Calculated properties

When an H atom (neighbours In at 1.68 Å (which has 3 O); nearest O at 2.53 and 2.63 Å) at interstitial H (charge -1; as H on metal; nearest metals In at 1.7 Å, Ga at 2.7 Å, In at 2.8 Å, Ga at 2.8 Å and Ga at 3.4 Å) in indium gallium oxide (amorphous, 1 In per 1 Ga) is calculated with r2SCAN meta-GGA (remark: such values missed their lab check, which had only other elements; a learned potential made the glass; usually not the lowest form at this charge), the ²H quadrupole coupling constant C_Q is 0.076 MHz and the asymmetry parameter η of the electric field gradient tensor is 0.01.
When an H atom (neighbours Ga at 1.80 Å (which has 4 O), In at 1.94 Å (4 O); nearest O at 2.44 and 2.56 Å) at interstitial H (charge -1; as H on metal; nearest metals Ga at 1.8 Å, In at 1.9 Å, Ga at 2.6 Å, In at 2.8 Å and Zn at 3.5 Å) in a-InGaZnO4 obtained at a quenching rate of 3 K ps⁻¹ is calculated with HSE06 on r2SCAN geometries (remark: such values missed their lab check, which had only other elements; a learned potential made the glass; usually not the lowest form at this charge; includes a lasting rearrangement of the glass), the ²H quadrupole coupling constant C_Q is -0.032 MHz and the asymmetry parameter η of the electric field gradient tensor is 0.84.
When an H atom (neighbours In at 1.88 Å (which has 5 O), In at 2.07 Å (5 O); nearest O at 2.55 and 2.58 Å) at an O vacancy holding one H (charge -1; as H on metal; the missing O was bonded to 4 In; nearest metals In at 2.1 Å, In at 2.2 Å, In at 2.3 Å, In at 2.4 Å and Ga at 2.7 Å) in indium gallium oxide (amorphous, 2 In per 1 Ga) is calculated with r2SCAN meta-GGA (remark: such values missed their lab check, which had only other elements; a learned potential made the glass; it may ionize in a larger cell; metals trap two of the electrons, and in HSE06 such forms are almost never as stable as charge +1; the sign means little, as η is near 1), the ²H quadrupole coupling constant C_Q is 0.032 MHz and the asymmetry parameter η of the electric field gradient tensor is 0.97.
We ran HSE06 on r2SCAN geometries on an H atom (neighbours Ga at 1.61 Å (which has 3 O), Ga at 1.74 Å (4 O); nearest O at 2.20 and 2.37 Å; H at 2.18 Å) at an O vacancy holding two H (charge 0; as two H on metals; the missing O was bonded to 3 Ga; nearest metals Ga at 1.6 Å, Ga at 2.0 Å, Ga at 2.1 Å, Ga at 3.0 Å and Ga at 3.6 Å) in amorphous Ga2O3 (a-Ga2O3) (remark: such values missed their lab check, which had only other elements; a learned potential made the glass) and found that its ²H quadrupole coupling constant C_Q is 0.102 MHz and its asymmetry parameter η of the electric field gradient tensor is 0.12.
We ran HSE06 on r2SCAN geometries on an H atom (neighbours In at 1.73 Å (which has 4 O); nearest O at 2.43 and 2.69 Å) at an O vacancy holding two H (charge 0; as two H on metals; the missing O was bonded to 3 In; nearest metals In at 1.9 Å, In at 2.1 Å, In at 2.3 Å, In at 3.1 Å and Ga at 3.4 Å) in amorphous InGaZnO_x (In/Ga/Zn molar ratio 2/1/1) (remark: such values missed their lab check, which had only other elements; a learned potential made the glass) and found that its ²H quadrupole coupling constant C_Q is 0.059 MHz and its asymmetry parameter η of the electric field gradient tensor is 0.06.
When an H atom (of a hydroxyl; nearest O at 0.991 and 1.76 Å; its O has Ga at 1.90 Å (which has 4 O), Zn at 2.19 Å (4 O), Zn at 2.41 Å (4 O)) at interstitial H (charge +1; as a hydroxyl; nearest metals Zn at 2.4 Å, Ga at 2.5 Å, Zn at 2.6 Å, Zn at 2.6 Å and Zn at 2.8 Å) in amorphous Ga-Zn oxide (Ga:Zn = 1:5) is calculated with LAK on r2SCAN geometries (remark: such values missed their lab check, which had only other elements; a learned potential made the glass; includes a lasting rearrangement of the glass), the ²H quadrupole coupling constant C_Q is 0.219 MHz and the asymmetry parameter η of the electric field gradient tensor is 0.01.
When an H atom (neighbours In at 1.81 Å (which has 5 O); nearest O at 2.51 and 2.70 Å) at interstitial H (charge -1; as H on metal; nearest metals In at 1.8 Å, In at 2.6 Å, In at 2.9 Å, In at 3.0 Å and In at 3.1 Å) in amorphous InGaZnO_x (In/Ga/Zn molar ratio 10/1/1) is calculated with HSE06 on r2SCAN geometries (remark: such values missed their lab check, which had only other elements; a learned potential made the glass; the structure isn't a minimum in HSE06; usually not the lowest form at this charge), the ²H quadrupole coupling constant C_Q is 0.049 MHz and the asymmetry parameter η of the electric field gradient tensor is 0.03.
We ran HSE06 on r2SCAN geometries on an H atom (neighbours Ga at 1.54 Å (which has 5 O); nearest O at 2.21 and 2.37 Å) at interstitial H (charge -1; as H on metal; nearest metals Ga at 1.5 Å, Ga at 2.5 Å, Ga at 2.7 Å, In at 2.9 Å and In at 3.2 Å) in amorphous In-Ga-Zn oxide (In:Ga:Zn = 2:3:1) (remark: such values missed their lab check, which had only other elements; a learned potential made the glass; usually not the lowest form at this charge) and found that its ²H quadrupole coupling constant C_Q is 0.080 MHz and its asymmetry parameter η of the electric field gradient tensor is 0.05.
When an H atom (of a hydroxyl; nearest O at 0.996 and 1.68 Å; its O has Zn at 2.00 Å (which has 4 O), Zn at 2.06 Å (4 O), Ga at 2.12 Å (3 O)) at interstitial H (charge -1; as a hydroxyl; nearest metals Zn at 2.5 Å, Ga at 2.5 Å, Zn at 2.6 Å, Ga at 2.7 Å and Zn at 2.8 Å) in amorphous Ga-Zn oxide (Ga:Zn = 1:2) is calculated with HSE06 on r2SCAN geometries (remark: such values missed their lab check, which had only other elements; a learned potential made the glass; it may ionize in a larger cell; metals trap two of the electrons, and in HSE06 such forms are almost never as stable as charge +1), the ²H quadrupole coupling constant C_Q is 0.206 MHz and the asymmetry parameter η of the electric field gradient tensor is 0.04.
We ran HSE06 on r2SCAN geometries on an H atom (of a hydroxyl; nearest O at 0.969 and 2.41 Å; its O has Zn at 2.03 Å (which has 4 O), Zn at 2.11 Å (3 O), Zn at 2.16 Å (4 O)) at interstitial H (charge -1; as a hydroxyl; nearest metals Zn at 2.4 Å, Zn at 2.4 Å, Zn at 2.7 Å, Zn at 2.8 Å and Zn at 2.9 Å) in amorphous In-Zn oxide (In:Zn = 1:3) (remark: such values missed their lab check, which had only other elements; a learned potential made the glass; it may ionize in a larger cell; metals trap two of the electrons, and in HSE06 such forms are almost never as stable as charge +1; includes a lasting rearrangement of the glass) and found that its ²H quadrupole coupling constant C_Q is 0.300 MHz and its asymmetry parameter η of the electric field gradient tensor is 0.05.
We ran HSE06 on r2SCAN geometries on an H atom (neighbours In at 1.74 Å (which has 4 O), In at 2.32 Å (5 O); nearest O at 2.40 and 2.62 Å) at an O vacancy holding one H (charge -1; as H on metal; the missing O was bonded to 4 In; nearest metals In at 1.7 Å, In at 2.3 Å, In at 2.4 Å, In at 2.7 Å and In at 3.2 Å) in indium gallium oxide (amorphous, 3 In per 1 Ga) (remark: such values missed their lab check, which had only other elements; a learned potential made the glass; it may ionize in a larger cell; metals trap two of the electrons, and in HSE06 such forms are almost never as stable as charge +1) and found that its ²H quadrupole coupling constant C_Q is 0.051 MHz and its asymmetry parameter η of the electric field gradient tensor is 0.37.
When an H atom (neighbours In at 1.86 Å (which has 3 O); nearest O at 2.61 and 2.70 Å) at an O vacancy holding two H (charge 0; as two H on metals; the missing O was bonded to 3 In; nearest metals In at 1.8 Å, In at 2.2 Å, In at 2.3 Å, In at 3.1 Å and In at 3.3 Å) in indium zinc oxide (amorphous, 5 In per 1 Zn) is calculated with LAK on r2SCAN geometries (remark: such values missed their lab check, which had only other elements; a learned potential made the glass; includes a lasting rearrangement of the glass), the ²H quadrupole coupling constant C_Q is 0.039 MHz and the asymmetry parameter η of the electric field gradient tensor is 0.26.
When an H atom (of a hydroxyl; nearest O at 1.022 and 1.51 Å; its O has Ga at 1.87 Å (which has 5 O), Zn at 2.05 Å (4 O)) at interstitial H (charge +1; as a hydroxyl; nearest metals Ga at 2.4 Å, Ga at 2.5 Å, Zn at 2.6 Å, Zn at 2.7 Å and Ga at 2.9 Å) in amorphous InGaZnO_x (In/Ga/Zn molar ratio 1/3/6) is calculated with r2SCAN meta-GGA (remark: such values missed their lab check, which had only other elements; a learned potential made the glass), the ²H quadrupole coupling constant C_Q is 0.147 MHz and the asymmetry parameter η of the electric field gradient tensor is 0.10.
When an H atom (neighbours In at 1.86 Å (which has 5 O), Ga at 2.04 Å (4 O), In at 2.11 Å (6 O); nearest O at 2.35 and 2.38 Å) at an O vacancy with one H 2.8 Å away (charge -1; as H on metal; the missing O was bonded to 3 In; the metals nearest to the vacant site are In at 1.6 Å, In at 1.8 Å, In at 2.3 Å, In at 3.2 Å and Ga at 3.6 Å) in amorphous InGaZnO_x (In/Ga/Zn molar ratio 3/1/1) is calculated with r2SCAN meta-GGA (remark: such values missed their lab check, which had only other elements; a learned potential made the glass; it may ionize in a larger cell; metals trap two of the electrons, and in HSE06 such forms are almost never as stable as charge +1; the sign means little, as η is near 1), the ²H quadrupole coupling constant C_Q is -0.027 MHz and the asymmetry parameter η of the electric field gradient tensor is 0.99.
When an H atom (neighbours Ga at 1.56 Å (which has 4 O), Ga at 1.86 Å (4 O); nearest O at 2.24 and 2.51 Å) at an O vacancy with one H 2.9 Å away (charge -1; as H on metal; the missing O was bonded to 2 Ga and 1 Zn; the metals nearest to the vacant site are In at 2.1 Å, In at 2.1 Å, Zn at 2.2 Å, Zn at 3.3 Å and Ga at 3.4 Å) in amorphous InGaZnO_x (In/Ga/Zn molar ratio 2/1/2) is calculated with LAK on r2SCAN geometries (remark: such values missed their lab check, which had only other elements; a learned potential made the glass; it may ionize in a larger cell; metals trap two of the electrons, and in HSE06 such forms are almost never as stable as charge +1; includes a lasting rearrangement of the glass), the ²H quadrupole coupling constant C_Q is 0.087 MHz and the asymmetry parameter η of the electric field gradient tensor is 0.24.
We ran r2SCAN meta-GGA on an H atom (of a hydroxyl; nearest O at 0.974 and 1.84 Å; its O has Zn at 1.91 Å (which has 4 O), In at 2.29 Å (6 O)) at an O vacancy holding two H (charge +2; as one H on metal and a hydroxyl; the missing O was bonded to 4 In; nearest metals In at 2.1 Å, In at 2.3 Å, In at 2.3 Å, In at 2.7 Å and Zn at 3.7 Å) in indium zinc oxide (amorphous, 2 In per 1 Zn) (remark: such values missed their lab check, which had only other elements; a learned potential made the glass) and found that its ²H quadrupole coupling constant C_Q is 0.260 MHz and its asymmetry parameter η of the electric field gradient tensor is 0.08.
When an H atom (neighbours Ga at 1.61 Å (which has 3 O), In at 2.07 Å (4 O); nearest O at 2.63 and 2.65 Å) at interstitial H (charge -1; as H on metal; nearest metals Ga at 1.6 Å, In at 2.1 Å, In at 2.9 Å, Zn at 3.4 Å and Ga at 3.7 Å) in amorphous InGaZnO_x (In/Ga/Zn molar ratio 2/1/3) is calculated with r2SCAN meta-GGA (remark: such values missed their lab check, which had only other elements; a learned potential made the glass; usually not the lowest form at this charge; includes a lasting rearrangement of the glass), the ²H quadrupole coupling constant C_Q is 0.070 MHz and the asymmetry parameter η of the electric field gradient tensor is 0.23.
When an H atom (of a hydroxyl; nearest O at 0.969 and 2.34 Å; its O has Ga at 1.87 Å (which has 4 O), Ga at 1.99 Å (5 O)) at interstitial H (charge +1; as a hydroxyl; nearest metals Ga at 2.4 Å, Ga at 2.5 Å, Ga at 2.6 Å, Ga at 3.0 Å and Ga at 3.4 Å) in indium gallium oxide (amorphous, 1 In per 5 Ga) is calculated with LAK on r2SCAN geometries (remark: such values missed their lab check, which had only other elements; a learned potential made the glass), the ²H quadrupole coupling constant C_Q is 0.285 MHz and the asymmetry parameter η of the electric field gradient tensor is 0.06.
We ran r2SCAN meta-GGA on an H atom (neighbours Zn at 1.55 Å (which has 3 O), Zn at 2.20 Å (4 O); nearest O at 2.52 and 2.54 Å) at interstitial H (charge -1; as H on metal; nearest metals Zn at 1.6 Å, Zn at 2.2 Å, Zn at 2.4 Å, Zn at 2.8 Å and Ga at 2.8 Å) in gallium zinc oxide (amorphous, 1 Ga per 1 Zn) (remark: such values missed their lab check, which had only other elements; a learned potential made the glass; usually not the lowest form at this charge; includes a lasting rearrangement of the glass) and found that its ²H quadrupole coupling constant C_Q is 0.072 MHz and its asymmetry parameter η of the electric field gradient tensor is 0.03.
We ran LAK on r2SCAN geometries on an H atom (of a hydroxyl; nearest O at 0.973 and 2.23 Å; its O has Ga at 1.86 Å (which has 5 O), In at 2.28 Å (5 O)) at interstitial H (charge +1; as a hydroxyl; nearest metals Ga at 2.5 Å, In at 2.9 Å, In at 2.9 Å, Ga at 3.0 Å and Ga at 3.2 Å) in indium gallium oxide (amorphous, 1 In per 2 Ga) (remark: such values missed their lab check, which had only other elements; a learned potential made the glass; the structure isn't a minimum in HSE06) and found that its ²H quadrupole coupling constant C_Q is 0.272 MHz and its asymmetry parameter η of the electric field gradient tensor is 0.06.
When an H atom (neighbours Zn at 1.62 Å (which has 3 O), In at 1.86 Å (4 O); nearest O at 2.46 and 2.50 Å; H at 2.20 Å) at an O vacancy holding two H (charge 0; as two H on metals; the missing O was bonded to 3 In and 1 Zn; nearest metals Zn at 1.9 Å, In at 2.1 Å, In at 2.2 Å, In at 2.8 Å and In at 3.0 Å) in indium zinc oxide (amorphous, 1 In per 1 Zn) is calculated with r2SCAN meta-GGA (remark: such values missed their lab check, which had only other elements; a learned potential made the glass), the ²H quadrupole coupling constant C_Q is 0.073 MHz and the asymmetry parameter η of the electric field gradient tensor is 0.32.
When an H atom (of a hydroxyl; nearest O at 0.987 and 1.75 Å; its O has Zn at 1.99 Å (which has 4 O), Zn at 2.00 Å (4 O), Zn at 2.15 Å (4 O)) at interstitial H (charge +1; as a hydroxyl; nearest metals Zn at 2.3 Å, Zn at 2.5 Å, Zn at 2.5 Å, In at 2.6 Å and Zn at 2.7 Å) in amorphous In-Zn oxide (In:Zn = 1:2) is calculated with HSE06 on r2SCAN geometries (remark: such values missed their lab check, which had only other elements; a learned potential made the glass), the ²H quadrupole coupling constant C_Q is 0.226 MHz and the asymmetry parameter η of the electric field gradient tensor is 0.04.
We ran HSE06 on r2SCAN geometries on an H atom (neighbours In at 1.77 Å (which has 4 O), In at 2.05 Å (5 O), Zn at 2.22 Å (4 O); nearest O at 2.45 and 2.79 Å) at an O vacancy holding one H (charge +1; as H on metal; the missing O was bonded to 2 In and 2 Zn; nearest metals In at 1.8 Å, In at 2.1 Å, Zn at 2.4 Å, Zn at 2.7 Å and Zn at 2.9 Å) in amorphous InGaZnO_x (In/Ga/Zn molar ratio 5/1/6) (remark: such values missed their lab check, which had only other elements; a learned potential made the glass; includes a lasting rearrangement of the glass) and found that its ²H quadrupole coupling constant C_Q is 0.058 MHz and its asymmetry parameter η of the electric field gradient tensor is 0.43.
We ran LAK on r2SCAN geometries on an H atom (neighbours In at 1.85 Å (which has 4 O), In at 2.09 Å (5 O); nearest O at 2.69 and 2.76 Å) at interstitial H (charge -1; as H on metal; nearest metals In at 1.8 Å, In at 2.1 Å, Zn at 3.0 Å, In at 3.1 Å and In at 3.4 Å) in amorphous In-Ga-Zn oxide (In:Ga:Zn = 4:1:1) (remark: such values missed their lab check, which had only other elements; a learned potential made the glass; usually not the lowest form at this charge) and found that its ²H quadrupole coupling constant C_Q is 0.051 MHz and its asymmetry parameter η of the electric field gradient tensor is 0.28.
We ran HSE06 on r2SCAN geometries on an H atom (neighbours Ga at 1.62 Å (which has 3 O), Ga at 1.69 Å (4 O); nearest O at 2.39 and 2.54 Å) at an O vacancy holding one H (charge +1; as H on metal; the missing O was bonded to 3 Ga; nearest metals Ga at 1.6 Å, Ga at 1.9 Å, Ga at 2.3 Å, Ga at 3.2 Å and Ga at 3.6 Å) in gallium zinc oxide (amorphous, 5 Ga per 1 Zn) (remark: such values missed their lab check, which had only other elements; a learned potential made the glass; includes a lasting rearrangement of the glass) and found that its ²H quadrupole coupling constant C_Q is 0.087 MHz and its asymmetry parameter η of the electric field gradient tensor is 0.47.
We ran LAK on r2SCAN geometries on an H atom (of a hydroxyl; nearest O at 0.971 and 2.35 Å; its O has In at 2.17 Å (which has 6 O), In at 2.21 Å (5 O), In at 2.38 Å (6 O)) at interstitial H (charge +1; as a hydroxyl; nearest metals In at 2.7 Å, In at 2.7 Å, In at 2.7 Å, In at 3.2 Å and In at 3.8 Å) in amorphous In2O3 (a-In2O3) (remark: such values missed their lab check, which had only other elements; a learned potential made the glass; the structure isn't a minimum in HSE06) and found that its ²H quadrupole coupling constant C_Q is 0.287 MHz and its asymmetry parameter η of the electric field gradient tensor is 0.03.
We ran HSE06 on r2SCAN geometries on an H atom (neighbours Zn at 1.65 Å (which has 3 O), In at 1.83 Å (4 O); nearest O at 2.35 and 2.53 Å) at an O vacancy holding two H (charge 0; as two H on metals; the missing O was bonded to 2 In and 2 Zn; nearest metals Zn at 2.1 Å, Zn at 2.1 Å, In at 2.2 Å, In at 2.8 Å and Zn at 3.2 Å) in indium zinc oxide (amorphous, 1 In per 5 Zn) (remark: such values missed their lab check, which had only other elements; a learned potential made the glass) and found that its ²H quadrupole coupling constant C_Q is 0.072 MHz and its asymmetry parameter η of the electric field gradient tensor is 0.39.
When an H atom (neighbours In at 1.86 Å (which has 3 O), In at 1.88 Å (5 O); nearest O at 2.56 and 2.66 Å) at an O vacancy with one H 2.3 Å away (charge -1; as H on metal; the missing O was bonded to 2 In and 2 Ga; the metals nearest to the vacant site are In at 1.8 Å, Ga at 2.2 Å, In at 2.4 Å, Ga at 2.4 Å and In at 2.8 Å) in amorphous InGaZnO_x (In/Ga/Zn molar ratio 3/2/1) is calculated with HSE06 on r2SCAN geometries (remark: such values missed their lab check, which had only other elements; a learned potential made the glass; metals trap two of the electrons, and in HSE06 such forms are almost never as stable as charge +1), the ²H quadrupole coupling constant C_Q is 0.053 MHz and the asymmetry parameter η of the electric field gradient tensor is 0.56.
When an H atom (neighbours Ga at 1.59 Å (which has 3 O), In at 1.95 Å (5 O); nearest O at 2.66 and 2.66 Å) at an O vacancy holding one H (charge -1; as H on metal; the missing O was bonded to 1 In and 2 Ga; nearest metals Ga at 1.9 Å, In at 2.0 Å, Ga at 2.5 Å, Zn at 2.7 Å and In at 3.1 Å) in amorphous In-Ga-Zn oxide (In:Ga:Zn = 1:2:1) is calculated with LAK on r2SCAN geometries (remark: such values missed their lab check, which had only other elements; a learned potential made the glass; metals trap two of the electrons, and in HSE06 such forms are almost never as stable as charge +1; includes a lasting rearrangement of the glass), the ²H quadrupole coupling constant C_Q is 0.090 MHz and the asymmetry parameter η of the electric field gradient tensor is 0.18.
We ran HSE06 on r2SCAN geometries on an H atom (of a hydroxyl; nearest O at 0.973 and 2.02 Å; its O has Ga at 1.83 Å (which has 4 O), In at 2.19 Å (6 O)) at interstitial H (charge -1; as a hydroxyl; nearest metals Ga at 2.3 Å, In at 2.6 Å, In at 2.8 Å, In at 2.8 Å and Ga at 3.0 Å) in amorphous InGaZnO_x (In/Ga/Zn molar ratio 3/1/2) (remark: such values missed their lab check, which had only other elements; a learned potential made the glass; it may ionize in a larger cell; metals trap two of the electrons, and in HSE06 such forms are almost never as stable as charge +1) and found that its ²H quadrupole coupling constant C_Q is 0.266 MHz and its asymmetry parameter η of the electric field gradient tensor is 0.06.